Computed values

Formula; Symmetry; Theory; Result
yttrium(III) bromide; R-3; r²SCAN+D3(BJ); conduction-band effective mass 1.63 m_0
Pt2NiTi3; R3m; PET-OMat-S (machine-learned potential); lowest optical phonon frequency at Γ (imaginary shown as negative) 57.75 cm-1